Simulation summary

Compound & Space group & Case & Functional & Remark & Result \\
\hline
Rh(CH2CHCH2)3 adsorbed on Rh(111) precovered with 1.9 CH2CHCH2 per nm² & - & 1.57 nm² cell & RPBE//rev-vdW-DF2 & the same calculation in rev-vdW-DF2 missed its lab check on clean surfaces; it may split as it lands & change in adsorption energy from the clean surface (positive if weaker) 0.61 eV \\
Si(110) with an on-top H monolayer (one per top Si) plus an additional 2.4 HF per nm² & - & recoil ejection of H from the surface, kick along the outward normal to the H atom, which has 1 H-Si bond to the surface and lies 0.70 Å below the highest atom, 1.25 nm² cell at 0 K, one trajectory after a recoil of 3.897 eV & r²SCAN molecular dynamics & - & rise of the H (at 2.07 fs) 0.53 Å; rise of the H (at 4.71 fs) 1.05 Å; rise of the H (at 8.57 fs) 1.56 Å; rise of the H (at 13.94 fs) 2.04 Å \\
bilayer of a-Al$_2$O$_3$ on top of a-InGaZn$_4$O$_7$ & - & O atom (bonded to 1 H at 0.99 Å and 2 Al at 1.78 to 1.85 Å; bonded to the added H; 2.4 Å into the amorphous Al2O3 from the interface) at an O vacancy with added H (charge +3; 2.6 Å into the amorphous Al2O3 from the interface) in a stack & PBEsol ΔSCF on HSE06 geometries & atoms' shifts narrowly missed their lab check; one small model of the interface; includes a wider rearrangement of the stack; atoms move off their sites; the passivant doesn't stay bonded at the defect & core-level O 1s binding-energy shift (relative to the same atom without the defect) 2.30 eV; initial-state part of the O 1s shift (relative to the same atom without the defect) 1.74 eV; final-state (screening) part of the O 1s shift (relative to the same atom without the defect) 0.56 eV \\
a-In–Ga–Zn–O with cation ratio In:Ga:Zn = 2:1:1 & - & Ga atom (bonded to 5 O; 2.58 Å from the defect) at two interstitial H from a split H2 (charge 0; as one H on metal and a hydroxyl; the metals nearest to either H are In at 1.7 Å, Zn at 2.5 Å, Ga at 2.6 Å, In at 2.6 Å and Ga at 3.0 Å) & HSE06 on r²SCAN geometries & such values missed their lab check; a learned potential made the glass; the structure isn't a minimum in HSE06; the sign means little, as η is near 1 & quadrupole coupling C_Q of ⁷¹Ga 21.9 MHz \\
α-Al2O3 & R-3c & La on Al's site next to Y on Al's site, charge -1, spin 1/2, about C1 symmetry, nucleus: La with 9 O at 2.18 to 3.06 Å, part of the defect, 3.37 Å from the atom with the most spin & r²SCAN on HSE06 geometries & hardly checked against measurements for such a metal; the isotropic part lacks core polarization & isotropic ¹³⁹La hyperfine coupling a 186 MHz; axial ¹³⁹La hyperfine coupling b (A∥ = a + 2b) 7.59 MHz \\
amorphous InGaZnO$_4$ with 6.9 OH/nm² & - & band of the O-H stretch of hydrogen-bonded OH bonded to Ga (one mode per cell) at the reacting site before the step O-ZrCl3* + H2O → O-ZrCl2(OH)* + HCl (earlier: ZrCl4 binds at O-H and loses Cl as HCl), 1.2 nm² cell & DFT (PBEsol) & one small patch, and a learned potential made the glass; other bonds also changed, which the equation doesn't show & mean length of the stretching bonds 0.988 Å \\
a 4-atom Sn cluster on β-Si3N4(10-10) with 4.5 NH2 and 4.5 NH per nm² & - & lowest heaped or upright form & r²SCAN+rVV10 & may include a change of the surface itself & shortest Sn-Sn distance within the cluster 2.78 Å; shortest distance to a surface N atom 2.34 Å; net Bader charge on the cluster -0.02 e; net Hirshfeld spin moment on the cluster 0.0 μB; adhesion energy against the free cluster frozen in this shape (positive if bound) 1.49 eV \\
a-In–Ga–Zn–O with cation ratio In:Ga:Zn = 1:3:2 & - & Zn atom (bonded to 4 O; 3.97 Å from the defect) at interstitial H (charge -1; as H on metal; nearest metals In at 1.8 Å, In at 2.3 Å, Ga at 2.4 Å, Ga at 2.7 Å and Ga at 3.1 Å) & HSE06 on r²SCAN geometries & such values missed their lab check; a learned potential made the glass; usually not the lowest form at this charge; includes a lasting rearrangement of the glass & quadrupole coupling C_Q of ⁶⁷Zn 22.4 MHz \\
(101)-oriented α-cristobalite SiO$_2$ with a single-silanol surface concentration of 4.9 × 10¹⁴ cm⁻² & - & Cl atom (in C2H3Cl2HfO2; bonded to Hf; one of 2 alike) of the adsorbed product of the step O-HfCl3* + AcOH → O-HfCl2(OAc)* + HCl (earlier: HfCl4 binds at O-H and loses Cl as HCl), coverage 0.61 per nm² & r²SCAN ΔSCF on r²SCAN+rVV10 geometries & not checked against measurements; the product may have lower forms & core-level Cl 2p3/2 binding-energy shift (relative to Cl bonded to Hf in gaseous HfCl4) -1.38 eV; initial-state part of the Cl 2p3/2 shift (relative to Cl bonded to Hf in gaseous HfCl4) -0.82 eV; final-state (screening) part of the Cl 2p3/2 shift (relative to Cl bonded to Hf in gaseous HfCl4) -0.56 eV \\
O(ads) on Mo(321) carrying 1.2 preadsorbed ethylbenzene molecules per square nanometre & - & 1.67 nm² cell, PhEt: ethylbenzene & optB88-vdW//rev-vdW-DF2 & the same calculation in rev-vdW-DF2 missed its lab check on clean surfaces; the clean surface's cell may differ in width & change in adsorption energy from the clean surface (positive if weaker) -0.12 eV \\
gaseous COBr & - & name: bromooxocarbon & binary-encounter-Bethe (BEB) theory on G0W0 levels//ωB97X-D3(BJ) & not checked against measurements & total electron-impact ionization cross section at 12 eV 0.231 Å²; total electron-impact ionization cross section at 15 eV 1.12 Å²; total electron-impact ionization cross section at 20 eV 2.64 Å²; total electron-impact ionization cross section at 30 eV 4.91 Å²; total electron-impact ionization cross section at 50 eV 6.73 Å²; total electron-impact ionization cross section at 70 eV 7.11 Å² \\
amorphous In-Ga-O with In:Ga = 3:1 & - & O atom (neighbours Ga at 1.86 Å (which has 4 O), Ga at 1.94 Å (5 O), In at 2.23 Å (3 O); 2.61 Å from the defect) at an O vacancy with one H 2.6 Å away (charge -1; as H on metal; the missing O was bonded to 3 In; the metals nearest to the vacant site are In at 1.6 Å, In at 2.2 Å, In at 2.5 Å, In at 2.8 Å and Ga at 3.0 Å) & HSE06 on r²SCAN geometries & such values missed their lab check; a learned potential made the glass; it may ionize in a larger cell; metals trap two of the electrons, and in HSE06 such forms are almost never as stable as charge +1 & quadrupole coupling C_Q of ¹⁷O 5.01 MHz; field-gradient asymmetry η 0.30 \\
HfZrO4 & Pc & Ga on Hf's site next to W on Hf's site, polar orthorhombic phase, Hf and Zr in alternate (001) planes, charge 0, spin 1/2, about C1 symmetry, nucleus: O with 1 W at 2.04 Å, 2 Zr at 2.15 to 2.33 Å and 1 Hf at 2.31 Å, 2.04 Å from the atom with the most spin & hybrid DFT (HSE06) & - & isotropic ¹⁷O hyperfine coupling a 0.38 MHz; axial ¹⁷O hyperfine coupling b (A∥ = a + 2b) -5.11 MHz; quadrupole coupling eQVzz/h of ¹⁷O -2.19 MHz; field-gradient asymmetry η 0.63; net spin on the atom (in its Voronoi cell) 0.041 electrons; net p spin on the atom (in its PAW sphere) 0.012 electrons \\
InAlP2 (P-4m2) with Be on 12.5% of the Al sites (1.4×10²¹ cm⁻³) & - & ordered alloy, periodic array of neutral dopants, at the undoped r2SCAN lattice, no spin-orbit coupling & LAK on r²SCAN geometries & not checked against measurements & energy of the conduction valley at 0.21 of the way from Γ to Z relative to the band edge (undoped host) 0.137 eV; change on doping in the energy of the conduction valley at 0.21 of the way from Γ to Z relative to the band edge -0.018 eV; energy of the conduction valley at R relative to the band edge (undoped host) 0.324 eV; change on doping in the energy of the conduction valley at R relative to the band edge -0.069 eV \\
interstitial H in amorphous In-Ga-Sn-Zn oxide (In:Ga:Sn:Zn = 2:1:1:2) & - & - & HSE06 (relaxed in HSE06) + transition-state theory with r²SCAN prefactors & a learned potential made the glass; the activation energy is too high, to judge by measurements on In-Ga-Zn oxides & standard deviation over samples of the activation energy of the defect's diffusivity (charge +1, 100 to 400 °C) 0.21 eV \\
clean (100)-oriented MgO surface & - & surface O atom (bonded to 4 Mg, and to C of the adsorbate; 0.5 Å above the adsorbate-free surface's top heavy atom) beside intact adsorbed hexafluoroacetylacetone (enol), coverage 0.71 per nm² & r²SCAN on r²SCAN+rVV10 geometries & at best metastable, as a reacted form is lower; a bond of the surface opens & Bader charge of O (ground state) -1.37 e; Bader charge of O (with the core hole, counting its charge) -0.81 e \\